Relaxed structures from a DFT study of interstitial H near the interface of Si3N4 on the polar faces of GaN

They can include metastable forms and reference structures, such as a clean host or a free molecule. Learned potentials proposed many of the starting structures, and made any amorphous part.

A periodic cell (Ga75H22N146Si50, net moment 1 μB), relaxed in HSE06:
293
Lattice="11.4786 0 0 -0.4415 11.4701 0 -0.2932 -0.2245 23.9293" pbc="T T T"
H 7.246 10.316 0.015
N 10.162 1.224 0.442
N 0.028 6.621 0.531
N 9.181 4.394 0.671
N 6.994 1.956 0.811
N 3.839 2.705 0.833
N 0.765 3.555 0.824
N 6.127 4.972 0.753
N 2.164 8.854 0.827
N 10.537 9.629 0.785
N 4.304 11.082 0.775
N 1.686 0.422 0.854
N 3.057 5.766 0.867
N 8.3 7.349 0.918
N 5.257 8.073 0.887
N 7.418 10.401 1.003
Ga 8.739 2.488 1.249
Ga 1.785 7.023 1.348
Ga 10.131 7.832 1.34
Ga 9.232 10.965 1.319
Ga 0.404 1.671 1.356
Ga 5.69 3.164 1.402
Ga 10.949 4.86 1.396
Ga 7.842 5.548 1.438
Ga 4.751 6.254 1.408
Ga 0.838 10.174 1.392
Ga 6.528 0.263 1.452
Ga 3.374 0.893 1.452
Ga 2.582 4.076 1.458
Ga 6.991 8.613 1.54
Ga 3.912 9.333 1.492
N 0.354 1.726 3.334
N 8.797 2.487 3.268
N 10.965 4.805 3.312
N 1.701 7.084 3.331
N 10.101 7.828 3.304
N 9.22 10.924 3.3
N 6.533 0.182 3.404
N 3.473 0.934 3.404
N 5.65 3.245 3.362
N 2.569 3.991 3.4
N 7.867 5.523 3.353
N 4.815 6.308 3.377
N 6.99 8.61 3.443
N 3.903 9.356 3.412
N 0.808 10.11 3.366
Ga 1.68 0.436 3.989
Ga 10.093 1.222 3.995
Ga 7.011 1.983 3.955
Ga 3.898 2.722 4.023
Ga 0.804 3.492 3.989
Ga 9.209 4.253 3.968
Ga 6.096 5.014 4.008
Ga 3.024 5.796 3.972
Ga -0.038 6.569 3.967
Ga 8.324 7.312 3.968
Ga 2.116 8.852 4.024
Ga 10.527 9.63 3.977
Ga 7.457 10.415 4.009
Ga 5.224 8.075 4.053
Ga 4.344 11.146 4.059
N 7.007 1.97 5.929
N 0.816 3.484 5.944
N 9.213 4.258 5.92
N 6.1 5.011 5.947
N 3.022 5.794 5.939
N -0.038 6.526 5.896
N 8.292 7.307 5.892
N 1.685 0.434 5.964
N 10.098 1.202 5.96
N 3.898 2.728 5.972
N 5.219 8.088 5.989
N 2.119 8.867 5.977
N 10.519 9.6 5.951
N 7.465 10.4 5.965
N 4.346 11.146 6.004
Ga 10.079 7.777 6.445
Ga 7.867 5.525 6.546
Ga 6.567 0.192 6.606
Ga 3.447 0.952 6.619
Ga 0.385 1.714 6.628
Ga 8.763 2.476 6.579
Ga 5.669 3.226 6.585
Ga 2.578 4.013 6.593
Ga 10.984 4.756 6.575
Ga 4.782 6.289 6.592
Ga 1.707 7.071 6.579
Ga 7.003 8.611 6.565
Ga 3.886 9.36 6.618
Ga 0.793 10.135 6.644
Ga 9.229 10.89 6.635
N 9.999 7.458 8.319
N 8.746 2.507 8.531
N 5.662 3.22 8.537
N 11.004 4.712 8.53
N 7.827 5.505 8.484
N 4.786 6.289 8.542
N 1.706 7.09 8.528
N 7.006 8.625 8.515
N 6.564 0.178 8.57
N 3.478 0.978 8.575
N 0.404 1.717 8.606
N 2.585 4.022 8.555
N 3.882 9.353 8.56
N 0.844 10.198 8.618
N 9.227 10.964 8.596
H 10.217 8.379 8.738
Ga 9.197 4.298 9.118
Ga -0.027 6.496 9.126
Ga 8.256 7.274 9.109
Ga 5.232 8.086 9.137
Ga 10.081 1.282 9.205
Ga 6.992 1.971 9.188
Ga 3.907 2.758 9.215
Ga 0.851 3.492 9.246
Ga 6.101 4.992 9.157
Ga 3.014 5.807 9.195
Ga 2.114 8.866 9.242
Ga 7.477 10.394 9.213
Ga 4.333 11.136 9.179
Ga 1.759 0.48 9.297
Ga 10.624 9.973 9.559
N 9.202 4.364 11.046
N -0.06 6.66 11.04
N 8.358 7.399 11.017
N 10.066 1.281 11.149
N 6.147 4.999 11.108
N 3.007 5.826 11.143
N 5.257 8.059 11.076
N 4.292 11.104 11.119
N 6.997 1.977 11.157
N 3.908 2.783 11.172
N 0.836 3.551 11.241
N 2.143 8.864 11.201
N 7.456 10.416 11.186
N 1.75 0.466 11.283
N 10.59 9.883 11.548
Ga 6.487 0.169 11.721
Ga 8.772 2.595 11.701
Ga 10.962 4.89 11.652
Ga 7.881 5.644 11.715
Ga 4.803 6.264 11.706
Ga 10.109 7.969 11.702
Ga 7.012 8.604 11.704
Ga 3.941 9.29 11.749
Ga 5.677 3.236 11.78
Ga 1.673 7.077 11.814
Ga 3.521 0.993 11.863
Ga 0.362 1.735 11.858
Ga 2.609 4.075 11.923
Ga 9.112 11.078 11.983
Ga 0.981 10.16 12.107
H 0.214 1.536 13.4
H 3.809 1.151 13.457
N 6.115 0.025 13.556
N 8.94 2.966 13.557
N 10.802 5.207 13.585
N 8.086 5.782 13.63
N 5.019 6.101 13.603
N 9.996 7.814 13.611
N 6.988 8.279 13.591
N 1.398 7.152 13.739
N 4.069 8.677 13.746
N 2.952 4.286 13.802
N 5.579 3.144 13.871
N 9.021 0.03 13.978
H -0.011 4.542 14.005
N 1.615 9.836 14.002
H 6.547 3.393 14.099
Si 9.159 4.586 14.08
Si 8.408 7.422 14.143
H 4.274 9.61 14.131
Si 5.503 7.607 14.193
Si -0.221 6.847 14.258
Si 4.556 4.651 14.36
H 0.456 2.664 14.462
Si 2.399 8.339 14.493
H 9.321 11.003 14.524
Si 5.584 1.348 14.577
Si 6.952 11.207 14.643
Si 8.826 1.747 14.737
N 0.559 3.406 15.157
N 7.244 1.398 15.3
Si 2.181 3.917 15.272
Si 0.91 10.605 15.281
N 1.523 0.813 15.52
N 9.214 4.335 15.745
N 10.682 10.651 15.687
N 3.372 2.745 15.845
N 4.654 0.465 15.906
N 10.104 1.848 15.918
N 5.699 7.651 15.905
N 8.474 7.866 15.851
N 6.587 10.181 15.931
N -0.389 6.793 16.01
N 4.703 4.835 16.092
Si 10.623 3.47 16.172
N 2.811 8.039 16.18
Si -0.098 0.811 16.29
Si 3.026 1.184 16.284
H 9.051 5.117 16.363
N 1.951 5.259 16.404
Si 7.041 8.593 16.435
Si 9.807 7.587 16.895
Si 4.385 7.929 16.905
N 1.293 10.031 16.914
Si 5.27 10.869 16.922
Si 4.535 3.343 16.985
H 6.407 2.046 17.061
Si 3.445 5.396 17.206
Si 0.494 5.757 17.151
Si -0.361 10.202 17.309
N 4.25 9.577 17.528
N 11.073 4.219 17.614
Si 2.517 9.161 17.606
N 5.684 2.351 17.718
H 6.814 6.051 17.836
N 2.593 1.359 17.927
N 10.303 8.915 17.939
N -0.143 0.319 18.009
N 9.403 6.434 18.085
N 4.069 6.698 18.103
N 7.087 8.769 18.149
N 6.845 0.121 18.175
N 3.499 4.005 18.204
H 2.049 0.617 18.339
N 0.605 6.75 18.585
H 8.734 2.148 18.699
Si 7.932 5.992 18.792
Si 2.678 2.73 18.94
Si 7.368 10.361 18.877
Si 10.065 3.892 19.049
N 9.653 2.211 19.124
Si 5.901 1.277 19.151
N 8.358 4.428 19.334
N 2.116 8.841 19.337
Si 10.365 0.686 19.423
Si 10.57 6.514 19.372
N 8.978 10.673 19.498
Si 10.108 9.296 19.639
Si 6.504 8.123 19.713
Si 4.279 6.275 19.823
Si 1.605 7.262 19.936
N 4.981 -0.072 19.951
N 1.306 3.028 19.966
N 3.823 2.286 20.116
N 10.935 4.979 20.073
N 5.428 4.9 20.176
N 7.499 6.856 20.242
N 2.566 5.858 20.268
N 9.896 7.772 20.316
N 4.899 7.923 20.269
N 6.642 9.751 20.313
N 6.402 2.478 20.359
Si 7.111 4.046 20.431
N 2.143 0.314 20.5
Si 1.129 4.655 20.609
N -0.023 9.886 20.585
Si 1.722 10.058 20.575
Si 3.777 0.725 20.797
Si 4.9 3.359 20.754
Si 4.786 9.736 20.798
Si 1.136 1.595 21.048
N 10.995 0.929 21.137
H -0.379 10.7 21.099
N 0.695 7.356 21.546
Si 8.691 7.366 21.464
H 0.151 8.216 21.497
N 3.144 9.883 21.666
Si 7.265 10.085 21.911
N 8.374 0.271 22.149
N 7.363 4.298 22.167
N 0.774 4.822 22.317
N 8.199 8.734 22.318
N 4.517 3.625 22.41
N 9.543 6.017 22.354
N 5.534 10.143 22.397
H 7.572 0.813 22.488
N 4.077 0.931 22.472
Si 9.81 1.249 22.503
N 1.679 2.294 22.532
N 10.124 3.023 22.517
H 5.489 6.11 22.558
Si -0.17 6.225 22.636
Si 8.97 4.386 22.828
Si 5.784 4.713 22.933
Si 3.428 2.397 23.041
Si 0.381 3.342 23.034
Si 4.056 10.822 22.954
H 1.929 8.641 23.737
H 10.175 9.393 23.696
H 7.96 7.284 23.839
H 4.995 7.902 23.799

A periodic cell (Ga75H22N146Si50, charge -1), relaxed in HSE06:
293
Lattice="11.4786 0 0 -0.4415 11.4701 0 -0.2932 -0.2245 23.9293" pbc="T T T"
H 7.238 10.309 0.014
N 10.163 1.232 0.437
N 0.031 6.629 0.528
N 9.185 4.403 0.675
N 1.69 0.436 0.845
N 6.997 1.963 0.806
N 3.843 2.715 0.829
N 0.765 3.567 0.824
N 6.134 4.979 0.754
N 2.17 8.859 0.821
N 10.539 9.638 0.775
N 4.309 11.088 0.769
N 3.061 5.776 0.864
N 8.304 7.357 0.917
N 5.267 8.078 0.886
N 7.418 10.404 1
Ga 8.74 2.499 1.257
Ga 10.135 7.842 1.341
Ga 9.232 10.972 1.315
Ga 3.38 0.902 1.447
Ga 0.406 1.683 1.355
Ga 5.696 3.172 1.408
Ga 10.953 4.873 1.408
Ga 4.755 6.262 1.412
Ga 1.786 7.03 1.355
Ga 0.843 10.184 1.382
Ga 6.533 0.271 1.455
Ga 2.586 4.085 1.46
Ga 7.848 5.56 1.451
Ga 3.92 9.338 1.486
Ga 6.999 8.617 1.555
N 0.352 1.748 3.324
N 8.8 2.505 3.269
N 10.967 4.832 3.323
N 1.695 7.089 3.332
N 10.105 7.846 3.295
N 0.818 10.127 3.346
N 9.22 10.941 3.286
N 6.537 0.195 3.402
N 3.486 0.95 3.39
N 5.658 3.261 3.364
N 2.571 4 3.397
N 7.877 5.545 3.365
N 4.82 6.319 3.376
N 3.914 9.366 3.399
N 7 8.617 3.453
Ga 1.688 0.462 3.967
Ga 10.095 1.234 3.997
Ga 7.016 1.996 3.964
Ga 3.905 2.736 4.026
Ga 0.803 3.514 3.998
Ga 9.215 4.269 3.984
Ga 6.105 5.031 4.02
Ga 3.027 5.807 3.975
Ga -0.049 6.601 4.002
Ga 8.345 7.333 4.002
Ga 2.125 8.862 4.009
Ga 10.532 9.648 3.964
Ga 7.462 10.427 4.015
Ga 5.228 8.086 4.06
Ga 4.347 11.155 4.06
N 1.698 0.488 5.919
N 7.013 1.984 5.931
N 0.809 3.521 5.948
N 9.22 4.274 5.931
N 3.028 5.804 5.93
N -0.064 6.581 5.933
N 8.323 7.337 5.927
N 2.132 8.876 5.942
N 10.532 9.645 5.907
N 10.098 1.216 5.955
N 3.909 2.748 5.97
N 6.116 5.032 5.956
N 5.221 8.1 5.989
N 7.465 10.411 5.962
N 4.347 11.156 5.999
Ga 6.567 0.202 6.607
Ga 3.452 0.97 6.617
Ga 0.385 1.739 6.62
Ga 8.772 2.488 6.592
Ga 5.679 3.244 6.593
Ga 2.58 4.028 6.597
Ga 10.984 4.804 6.605
Ga 7.886 5.551 6.564
Ga 4.784 6.302 6.601
Ga 1.712 7.087 6.581
Ga 10.089 7.868 6.564
Ga 7.001 8.622 6.581
Ga 3.879 9.368 6.633
Ga 0.82 10.177 6.574
Ga 9.235 10.895 6.636
N 8.771 2.487 8.541
N 5.678 3.236 8.542
N 7.874 5.549 8.499
N 4.795 6.288 8.545
N 1.735 7.065 8.501
N 10.038 7.863 8.466
N 6.978 8.627 8.522
N 0.857 10.255 8.486
N 6.561 0.184 8.565
N 3.473 0.985 8.569
N 0.39 1.755 8.589
N 2.585 4.019 8.553
N 10.996 4.817 8.551
N 3.857 9.35 8.566
N 9.258 10.871 8.592
Ga 9.219 4.301 9.128
Ga 8.319 7.347 9.107
Ga 5.212 8.092 9.145
Ga 10.101 1.201 9.197
Ga 7.003 1.972 9.185
Ga 3.908 2.758 9.211
Ga 0.829 3.538 9.235
Ga 6.131 5.017 9.157
Ga 3.014 5.805 9.189
Ga -0.056 6.68 9.167
Ga 7.476 10.387 9.193
Ga 4.318 11.127 9.172
Ga 1.721 0.475 9.253
Ga 2.021 8.862 9.253
Ga 10.668 9.583 9.302
H 0.316 8.488 9.959
N 8.363 7.38 11.033
N 10.063 1.252 11.138
N 9.197 4.332 11.057
N 6.148 4.989 11.11
N 3.008 5.806 11.142
N -0.068 6.58 11.101
N 5.263 8.046 11.086
N 4.293 11.099 11.112
N 1.731 0.427 11.25
N 6.995 1.963 11.156
N 3.903 2.763 11.17
N 0.837 3.516 11.236
N 2.196 8.846 11.233
N 7.433 10.398 11.167
N 10.528 9.79 11.43
Ga 6.484 0.158 11.711
Ga 8.774 2.562 11.697
Ga 10.961 4.836 11.668
Ga 7.885 5.628 11.71
Ga 4.8 6.253 11.702
Ga 10.118 7.912 11.737
Ga 7.017 8.585 11.703
Ga 3.499 0.963 11.843
Ga 0.361 1.7 11.835
Ga 5.673 3.222 11.767
Ga 1.67 7.061 11.813
Ga 3.959 9.288 11.763
Ga 2.605 4.057 11.913
Ga 9.126 11.015 11.892
Ga 0.924 10.099 12.006
H 3.795 1.131 13.443
H 0.223 1.519 13.384
N 6.106 0.002 13.549
N 8.936 2.942 13.559
N 10.795 5.175 13.608
N 8.083 5.761 13.635
N 5.014 6.087 13.604
N 9.997 7.79 13.642
N 6.988 8.264 13.6
N 2.946 4.266 13.801
N 1.402 7.12 13.751
N 4.071 8.665 13.766
N 5.572 3.127 13.869
N 9.011 0.01 13.964
H -0.021 4.511 14.029
N 1.583 9.809 13.981
H 6.541 3.374 14.094
Si 9.151 4.561 14.084
Si 8.405 7.4 14.15
Si 5.5 7.593 14.196
H 4.276 9.597 14.153
Si -0.217 6.817 14.265
Si 4.55 4.635 14.353
H 0.453 2.642 14.468
Si 2.386 8.329 14.484
H 9.311 10.977 14.495
Si 5.58 1.327 14.565
Si 6.949 11.185 14.63
Si 8.822 1.714 14.725
N 0.558 3.376 15.173
N 7.236 1.376 15.294
Si 2.177 3.899 15.271
Si 0.901 10.585 15.264
N 1.52 0.793 15.518
N 10.677 10.636 15.688
N 3.367 2.729 15.849
N 9.201 4.312 15.754
N 4.65 0.45 15.905
N 10.094 1.828 15.92
N 5.697 7.631 15.912
N 8.469 7.846 15.862
N 6.583 10.166 15.929
N -0.39 6.772 16.021
N 4.699 4.82 16.089
Si 10.612 3.449 16.176
N 2.805 8.028 16.182
Si -0.101 0.796 16.282
Si 3.021 1.167 16.282
H 9.05 5.104 16.362
N 1.947 5.24 16.408
Si 7.037 8.579 16.434
Si 9.808 7.573 16.896
Si 4.38 7.918 16.901
N 1.292 10.023 16.91
Si 5.268 10.857 16.914
H 6.399 2.028 17.049
Si 4.532 3.329 16.98
Si 3.445 5.384 17.202
Si 0.491 5.74 17.155
Si -0.36 10.192 17.305
N 4.249 9.566 17.529
N 11.066 4.204 17.617
Si 2.514 9.151 17.599
N 5.685 2.34 17.713
H 6.812 6.045 17.843
N 2.591 1.347 17.928
N 10.306 8.905 17.94
N -0.144 0.308 18.008
N 9.402 6.426 18.094
N 4.066 6.686 18.103
N 6.847 0.111 18.172
N 3.502 3.994 18.204
N 7.087 8.761 18.151
H 2.04 0.608 18.336
N 0.606 6.736 18.59
H 8.747 2.135 18.667
Si 7.932 5.986 18.797
Si 2.676 2.721 18.937
Si 7.369 10.353 18.873
Si 5.905 1.269 19.145
N 9.649 2.201 19.126
Si 10.063 3.883 19.051
N 8.357 4.421 19.338
N 2.114 8.835 19.336
Si 10.367 0.678 19.421
Si 10.57 6.506 19.376
N 8.978 10.665 19.499
Si 10.11 9.29 19.637
Si 6.504 8.118 19.713
Si 4.279 6.269 19.819
N 4.981 -0.073 19.949
Si 1.606 7.256 19.936
N 1.302 3.023 19.963
N 3.815 2.285 20.121
N 10.932 4.971 20.076
N 5.43 4.896 20.173
N 7.5 6.853 20.247
N 2.568 5.852 20.27
N 9.899 7.767 20.319
N 4.899 7.917 20.268
N 6.641 9.747 20.312
N 6.398 2.473 20.357
Si 7.112 4.038 20.433
N 2.143 0.311 20.503
Si 1.128 4.65 20.608
N -0.023 9.883 20.585
Si 1.723 10.055 20.572
Si 3.776 0.724 20.796
Si 4.898 3.356 20.751
Si 4.787 9.735 20.795
Si 1.135 1.594 21.049
N 10.995 0.928 21.137
H -0.379 10.696 21.099
N 0.698 7.354 21.546
Si 8.693 7.365 21.465
H 0.155 8.215 21.495
N 3.146 9.883 21.664
Si 7.266 10.086 21.909
N 8.374 0.272 22.149
N 7.366 4.293 22.169
N 0.775 4.823 22.315
N 8.201 8.735 22.314
N 4.521 3.626 22.407
N 9.545 6.018 22.354
N 5.535 10.144 22.393
H 7.575 0.809 22.5
N 4.078 0.933 22.469
Si 9.811 1.252 22.505
N 1.68 2.299 22.53
N 10.125 3.027 22.517
H 5.492 6.108 22.554
Si -0.167 6.227 22.639
Si 8.971 4.388 22.833
Si 5.789 4.712 22.935
Si 3.431 2.4 23.04
Si 0.382 3.347 23.036
Si 4.059 10.825 22.952
H 1.935 8.636 23.731
H 10.173 9.399 23.687
H 7.957 7.29 23.839
H 5.013 7.905 23.798

A periodic cell (Ga75H22N146Si50, charge -1), relaxed in HSE06:
293
Lattice="11.4786 0 0 -0.4415 11.4701 0 -0.2932 -0.2245 23.9293" pbc="T T T"
H 7.216 10.282 0.014
N 10.162 1.228 0.428
N 0.034 6.623 0.532
N 9.185 4.407 0.676
N 1.694 0.428 0.83
N 6.988 1.959 0.794
N 3.839 2.717 0.83
N 0.765 3.564 0.825
N 6.131 4.978 0.76
N 2.172 8.849 0.827
N 10.54 9.627 0.768
N 4.309 11.08 0.771
N 3.056 5.773 0.883
N 8.297 7.356 0.918
N 5.266 8.075 0.909
N 7.413 10.395 0.995
Ga 8.73 2.501 1.245
Ga 0.41 1.674 1.348
Ga 10.132 7.83 1.337
Ga 9.23 10.962 1.302
Ga 3.382 0.898 1.441
Ga 5.692 3.168 1.411
Ga 10.954 4.866 1.42
Ga 4.751 6.259 1.43
Ga 1.782 7.028 1.378
Ga 0.845 10.178 1.377
Ga 6.536 0.267 1.456
Ga 2.581 4.081 1.475
Ga 7.846 5.561 1.459
Ga 3.915 9.335 1.504
Ga 7 8.615 1.576
N 8.787 2.516 3.241
N 0.359 1.735 3.309
N 10.971 4.819 3.337
N 10.105 7.821 3.285
N 0.818 10.118 3.336
N 9.224 10.933 3.268
N 6.547 0.192 3.404
N 3.5 0.949 3.376
N 5.656 3.262 3.365
N 2.565 3.996 3.413
N 7.873 5.548 3.375
N 4.814 6.316 3.394
N 1.691 7.091 3.358
N 3.907 9.363 3.419
N 7.006 8.616 3.474
Ga 10.531 9.628 3.946
Ga 1.702 0.449 3.958
Ga 10.084 1.242 3.959
Ga 7.014 1.996 3.961
Ga 3.903 2.731 4.03
Ga 0.8 3.485 4.021
Ga 9.211 4.266 3.982
Ga 6.103 5.029 4.026
Ga 3.019 5.804 3.995
Ga -0.052 6.59 4.02
Ga 8.354 7.332 4.021
Ga 2.111 8.87 4.047
Ga 7.479 10.431 4.034
Ga 5.229 8.086 4.071
Ga 4.354 11.157 4.061
N 1.772 0.473 5.886
N 10.038 1.272 5.878
N 6.993 1.992 5.93
N 9.208 4.286 5.932
N 10.513 9.565 5.862
N 3.91 2.753 5.977
N 0.8 3.463 5.971
N 6.112 5.034 5.966
N 3.014 5.802 5.956
N -0.062 6.552 5.964
N 8.331 7.333 5.959
N 5.226 8.1 6.002
N 2.105 8.896 5.99
N 7.499 10.422 5.979
N 4.371 11.154 6.002
Ga 6.59 0.199 6.601
Ga 3.47 0.966 6.606
Ga 8.753 2.5 6.568
Ga 5.671 3.246 6.595
Ga 2.558 4.008 6.6
Ga 10.988 4.757 6.593
Ga 7.88 5.553 6.568
Ga 4.779 6.302 6.601
Ga 1.705 7.099 6.596
Ga 10.101 7.852 6.584
Ga 7.016 8.641 6.58
Ga 3.877 9.375 6.615
Ga 0.727 10.23 6.648
Ga 9.335 10.939 6.641
Ga 0.355 1.606 6.65
H -0.067 -0.053 7.299
N 8.763 2.491 8.533
N 5.67 3.233 8.55
N 7.883 5.561 8.508
N 1.722 7.077 8.544
N 10.111 7.904 8.545
N 6.994 8.616 8.528
N 6.539 0.192 8.569
N 3.443 0.962 8.573
N 2.584 4.019 8.564
N 10.992 4.796 8.551
N 4.791 6.283 8.552
N 3.901 9.349 8.561
N 9.165 10.892 8.633
N 0.402 1.769 8.658
N 0.853 10.113 8.652
Ga 9.21 4.292 9.125
Ga -0.054 6.605 9.136
Ga 8.34 7.355 9.119
Ga 5.238 8.075 9.14
Ga 10.097 1.216 9.194
Ga 6.999 1.972 9.183
Ga 3.895 2.743 9.211
Ga 6.131 5.013 9.156
Ga 3.018 5.794 9.198
Ga 2.15 8.841 9.238
Ga 7.421 10.386 9.205
Ga 4.313 11.139 9.173
Ga 1.698 0.438 9.284
Ga 0.84 3.531 9.256
Ga 10.55 9.688 9.276
N 8.348 7.374 11.041
N 10.064 1.243 11.146
N 9.201 4.335 11.057
N 6.145 4.981 11.112
N -0.058 6.636 11.064
N 5.249 8.039 11.085
N 4.279 11.088 11.119
N 6.995 1.957 11.16
N 3.897 2.754 11.175
N 3.01 5.799 11.151
N 2.157 8.82 11.203
N 7.418 10.385 11.183
N 1.724 0.429 11.285
N 0.833 3.54 11.261
N 10.557 9.739 11.331
Ga 6.475 0.153 11.72
Ga 8.775 2.559 11.7
Ga 10.961 4.87 11.654
Ga 7.876 5.618 11.712
Ga 4.801 6.245 11.707
Ga 10.094 7.897 11.734
Ga 6.999 8.578 11.712
Ga 0.354 1.717 11.848
Ga 5.669 3.214 11.768
Ga 1.677 7.044 11.822
Ga 3.937 9.275 11.753
Ga 9.128 10.995 11.846
Ga 3.496 0.961 11.86
Ga 2.608 4.052 11.925
Ga 0.931 10.101 12
H 0.204 1.534 13.396
H 3.803 1.132 13.455
N 6.102 -0.004 13.556
N 8.94 2.947 13.557
N 10.794 5.193 13.593
N 8.085 5.766 13.634
N 5.017 6.085 13.607
N 9.993 7.807 13.636
N 6.981 8.264 13.604
N 1.397 7.121 13.75
N 2.951 4.27 13.807
N 4.06 8.664 13.754
N 5.575 3.125 13.873
N 9.017 0.001 13.951
H -0.016 4.53 14.007
N 1.571 9.806 13.97
H 6.545 3.373 14.093
Si 9.154 4.566 14.08
H 4.269 9.597 14.135
Si 8.399 7.404 14.152
Si 5.494 7.593 14.198
Si -0.222 6.828 14.267
Si 4.554 4.634 14.36
H 0.453 2.653 14.461
Si 2.382 8.329 14.485
H 9.316 10.974 14.49
Si 5.585 1.326 14.57
Si 6.954 11.18 14.627
Si 8.831 1.711 14.717
N 0.557 3.39 15.162
N 7.246 1.373 15.286
Si 2.178 3.904 15.273
Si 0.901 10.589 15.259
N 1.524 0.797 15.512
N 9.208 4.321 15.748
N 10.678 10.641 15.682
N 4.653 0.455 15.907
N 10.1 1.832 15.912
N 3.367 2.733 15.851
N 5.693 7.637 15.911
N 8.467 7.848 15.861
N 6.586 10.168 15.93
N -0.391 6.779 16.018
N 4.702 4.822 16.093
Si 10.615 3.454 16.172
N 2.804 8.034 16.178
Si -0.098 0.8 16.279
Si 3.022 1.171 16.282
H 9.056 5.112 16.358
N 1.949 5.246 16.408
Si 7.036 8.581 16.436
Si 9.806 7.577 16.899
Si 4.377 7.922 16.903
N 1.291 10.024 16.902
Si 5.27 10.86 16.918
Si 4.532 3.332 16.983
H 6.404 2.035 17.056
Si 3.445 5.386 17.206
Si 0.492 5.744 17.155
Si -0.36 10.195 17.301
N 4.247 9.57 17.526
N 11.068 4.208 17.613
Si 2.513 9.156 17.599
N 5.685 2.344 17.716
H 6.814 6.046 17.843
N 2.589 1.35 17.927
N 10.305 8.909 17.937
N -0.142 0.311 18.003
N 9.403 6.427 18.093
N 4.065 6.691 18.102
N 6.845 0.115 18.173
N 3.501 3.996 18.205
N 7.086 8.763 18.151
H 2.041 0.611 18.338
N 0.606 6.742 18.587
H 8.745 2.139 18.668
Si 7.933 5.988 18.799
Si 2.678 2.722 18.939
Si 7.369 10.357 18.874
Si 10.064 3.886 19.05
Si 5.902 1.273 19.15
N 9.653 2.205 19.117
N 8.359 4.423 19.34
N 2.112 8.839 19.333
Si 10.368 0.682 19.419
Si 10.571 6.509 19.376
N 8.979 10.669 19.494
Si 10.11 9.294 19.636
Si 6.506 8.121 19.716
Si 4.28 6.272 19.821
N 4.981 -0.072 19.95
Si 1.606 7.259 19.936
N 1.306 3.026 19.963
N 3.823 2.284 20.117
N 10.935 4.973 20.073
N 5.43 4.898 20.172
N 7.502 6.856 20.247
N 2.568 5.856 20.268
N 9.9 7.771 20.315
N 4.899 7.92 20.267
N 6.642 9.75 20.312
N 6.401 2.477 20.359
Si 7.113 4.042 20.438
N 2.143 0.315 20.501
Si 1.129 4.652 20.61
N -0.023 9.887 20.582
Si 1.723 10.058 20.573
Si 3.777 0.724 20.8
Si 4.9 3.359 20.754
Si 4.787 9.738 20.797
N 10.994 0.931 21.133
Si 1.135 1.597 21.05
H -0.379 10.7 21.097
N 0.699 7.356 21.544
Si 8.697 7.369 21.467
H 0.154 8.216 21.496
N 3.145 9.885 21.662
Si 7.266 10.092 21.91
N 8.371 0.278 22.141
N 7.365 4.3 22.172
N 0.777 4.825 22.315
N 8.203 8.741 22.31
N 4.52 3.628 22.408
N 9.549 6.023 22.354
N 5.534 10.145 22.392
H 7.572 0.815 22.493
N 4.077 0.933 22.472
Si 9.809 1.254 22.505
N 1.68 2.301 22.529
N 10.125 3.031 22.514
H 5.489 6.109 22.559
Si -0.163 6.228 22.645
Si 8.973 4.394 22.836
Si 5.787 4.714 22.943
Si 3.429 2.402 23.043
Si 0.382 3.349 23.038
Si 4.059 10.823 22.956
H 1.945 8.616 23.738
H 10.176 9.385 23.679
H 7.94 7.291 23.841
H 5.013 7.902 23.821
